Computed values

monoclinic HfO<sub>2</sub>, F-Y pair (F<sub>O</sub>–Y<sub>Hf</sub>), in its lowest form at each charge
functional: DFT-HSE06
remark: not checked against measurements
P<sub>min</sub> (q = 0), lowest principal value of the elastic dipole tensor P<sub>ij</sub> (P > 0 for expansion): 5.4 eV
intermediate eigenvalue of the elastic dipole tensor in charge state 0 (positive for lattice expansion): 8.6 eV
highest principal component of the elastic dipole tensor, P<sub>max</sub> (charge state 0, positive for expansion of the host): 12.5 eV

4H-SiC, Al-Sc pair (Al<sub>Si</sub>–Sc<sub>Si</sub>), in its lowest form at each charge
functional: DFT-r2SCAN
remark: the pair may not be bound; not checked against measurements
lowest eigenvalue of the elastic dipole tensor in charge state -2, with the Fermi level at the VBM (positive for lattice expansion): 18.1 eV
middle principal elastic dipole moment at charge -2, Fermi level at VBM (sign convention: positive expands the crystal): 19.1 eV
highest principal component of the elastic dipole tensor, P<sub>max</sub> (charge state -2, Fermi level at the valence band maximum, positive for expansion of the host): 20.9 eV